- alpha-O2Pb, uniaxial strain ∥ [001]: +1.6%: r2SCAN longest distance from O to its first shell of neighbours 2.231 Å, mean transverse strain -0.490 %
- strontium cobalt boride SrCo2B2 (No. 70): vdW-DF3-opt2 theoretical band gap 0.00 eV
- CuMn2GeO6 (R3): PET-OMat-S (machine-learned potential) (remark: without LO-TO splitting) highest zone-center phonon frequency 598 cm⁻¹
- AlAs4Ga5Sb2 (No. 156), (0001) plane strained biaxially by +2.4%: r2SCAN strain normal to the (0001) plane -0.835 %
- Au2CdSe4Si (No. 31): r²SCAN+D4 onset of strong absorption (10 per μm) 2.529 eV, reflectance at 589 nm 28.04 %, refractive index at 589 nm 3.242, extinction coefficient at 589 nm 0.162, refractive index at 193 nm 1.878, extinction coefficient at 193 nm 1.845
- manganese vanadium boride MnV2B4 (No. 71): HSE06 (remark: doubtful: it includes the strain energy of another functional's geometry) formation energy -0.57 eV per atom
- hafnium niobium oxide HfNb3O8 (No. 166), lattice fixed to that of HfZr3O8: r2SCAN density of states within about 0.4 eV of the Fermi level 0.953 states/eV per atom
- Hg2S3TeZn2 (No. 160), (11-20) plane strained biaxially by -1%: PBEsol energy relative to the unstrained cell 1.321 meV/atom, mean in-plane stress, positive in tension -0.886 GPa
- Mn3Sn2Se2 (R-3m): SevenNet-l3i5 (machine-learned potential) bulk modulus 106 GPa
- C7H8N4Te (No. 4), P = 3 GPa: LDA mean electron effective mass 3.00 electron masses
- GaIn3Se3Te (No. 160): TM hole mass (harmonic mean over directions) 0.261 m_e
- Cr-Rh compound CrRh3 (No. 221), noncoplanar tetrahedral spin state: r2SCAN (remark: doubtful) energy relative to the parallel start 125.0 meV per Cr atom